First-principles data

Crystal	System	Functional	Remark	Result
the reaction Ru(PhEt)* → Ru(cyclo[C(CHCH3)CHCHCHCHCH])* + H* on Ru(10-11)	PhEt: ethylbenzene	harmonic transition-state theory on optB88-vdW//rev-vdW-DF2	the same calculation in rev-vdW-DF2 missed its lab check on barriers; an adsorbate's ring lies on the surface, and has nearly left its metal	log10 of the reverse reaction rate per site in s⁻¹ at unit coverages and 300 °C 2.0
reaction cyclo[CH(SiI3)CHCHCHCH]* → cyclo[CH(SiI2)CHCHCHCH]* + I* on Ni/Si-terminated NiSi(010) (axes b < a < c)	-	harmonic transition-state theory on rev-vdW-DF2	this method missed its lab check on barriers; a bond is so stretched that an adsorbate may be little more than its pieces	log10 of the reverse reaction rate per site in s⁻¹ at unit coverages and 300 °C -4.6
the reaction Hf(CH3)2Cp2* → Hf(CH3)Cp2* + CH3* on Hf/N-terminated HfN(100)	-	harmonic transition-state theory on RPBE//rev-vdW-DF2	-	log10 of the reverse reaction rate per site in s⁻¹ at unit coverages and 300 °C 3.4; log10 of the probability of reaction per surface impingement from the gas at 300 °C -17.3
the reaction CF2O* → CFO* + F* on Rh(100)	-	harmonic transition-state theory on RPBE//rev-vdW-DF2	-	log10 of the reverse reaction rate per site in s⁻¹ at unit coverages and 300 °C 3.8; log10 of the probability of reaction per surface impingement from the gas at 300 °C -6.9